| crystal | symmetry | case | expt. | functional | remark | result |
|---|---|---|---|---|---|---|
| Mg5ZnO6 | Cmmm | at 8 GPa | - | DFT (PBEsol) | - | electron band mass 0.34 m_e |
| MoCu5 | R-3c | - | - | DFT (PBE) | - | average DOS within approximately ±0.4 eV of the Fermi level 0.805 states/eV per atom |
| InGa2ScN4 | P3m1 | +1% uniaxial strain along [0001] | - | BLYP | doubtful | average high-frequency dielectric constant 6.544 |
| NaSH | P21/m | - | - | PBE0@PBE | - | calculated energy band gap 5.18 eV |
| 24R-SiC | - | +2.4% shear strain between [0001] and [1-100] | unstrained SiC (α, P63mc): electron mass 0.6 m_e (averaged effective mass) | PBE+D3(BJ) | - | electron band mass 0.46 m_e |
| Ti2Si3C5 | P3m1 | at 4 GPa | - | MACE-MPA-0 (machine-learned potential) | - | volume 11.3 Å³ per atom |
| KLiO8I2 | R-3m | - | - | LAK | - | calculated energy band gap 2.81 eV |
| Mo | Fm-3m | - | - | r2SCAN meta-GGA | - | average DOS within approximately ±0.2 eV of the Fermi level 1.190 states/eV per atom; average Fermi velocity 5.649 10⁵ m/s |
| LiNiP2O7 | C2 | -0.8% biaxial strain in the (100) plane | - | DFT (PBEsol) | - | volume 9.9 Å³ per atom |
| Co2NiMn | I4/mmm | - | - | rSCAN | - | magnetic moment 2.00 μB per atom |
| PbBiFeTiO6 | Imm2 | -1% biaxial strain in the (100) plane | - | DFT (PBEsol) | - | electron band mass 1.48 m_e |
| Hg2SSe | Cm | - | - | DFT (PBE) | - | volume 28.9 Å³ per atom |
| SnSi2O6 | C222 | - | - | HSE06@PBE | - | calculated energy band gap 5.15 eV |
| GeCdZn4O6 | Cm | - | - | DFT (PBE) | - | electron band mass 0.79 m_e |
| PbTiO3 | R3m | - | - | DFT (PBEsol) | - | calculated energy band gap 2.16 eV |
| SiO2 | P6422 | +1.5% uniaxial strain along [1-100], other dimensions held | - | PET-OMAD-S (machine-learned potential) | - | E_strained − E_unstrained 1.856 meV/atom; σ (uniaxial, tension positive) 2.855 GPa |